Simulation summary

According to r2SCAN+rVV10 on r2SCAN geometries, the recoil ejection of SiF from the surface of initially clean asymmetric-dimer Si(100)-p(2×2) with F added to a coverage of 1.7 × 10¹⁴ atoms/cm² (1.18 nm² cell, 0 K, initial velocity along the outward normal given to the whole SiF unit, which is anchored by 3 Si-Si bonds and whose Si sits 1.51 Å below the top atom) (remark: the same calculation in r2SCAN missed its lab check on differences between elements' cohesive energies) has a single-point removal energy of neutral SiF with no geometry optimization of 6.19 eV.
According to PBEsol on r2SCAN geometries, the recoil ejection of SiF from the surface of Si0.5Ge0.5(100)-(2×1), with one H on each dimer atom, then modified (H replaced by F: 1.6 per nm²) (kick along the outward normal to the group SiF as a whole, which has 3 Si-Ge bonds to the surface and whose Si lies 1.53 Å below the highest atom, 1.22 nm² cell at 0 K) (remark: not checked against measurements) has a single-point removal energy of neutral SiF with no geometry optimization of 5.81 eV.
At the r2SCAN+rVV10 on r2SCAN geometries level, the recoil ejection of H from the surface of amorphous SiO2 with 1.4 free OH groups per nm² (topmost H, bonded to 1 surface O atom, initial velocity along the outward normal, 1.45 nm² supercell, T = 0 K) (remark: not checked against measurements; a learned potential made the glass) shows a neutral H removal energy at frozen geometry of 5.37 eV.
At the RPBE on r2SCAN geometries level, the recoil ejection of N from the surface of rearranged form of bare β-Si3N4(0001) (PKA: outermost N with 2 N–Si bonds to the surface, direction: outward normal, cell: 1.50 nm², temperature: 0 K) (remark: not checked against measurements) shows a neutral N removal energy at frozen geometry of 7.21 eV.
At the RPBE on r2SCAN geometries level, the recoil ejection of O from the surface of fluorinated monoclinic HfO2(001), with 7.6 bridging F per nm² (kick along the outward normal to the O atom, which has 3 O-Hf bonds to the surface and lies 1.71 Å below the highest atom, 1.06 nm² cell at 0 K) (remark: not checked against measurements) shows a neutral O removal energy at frozen geometry of 9.16 eV.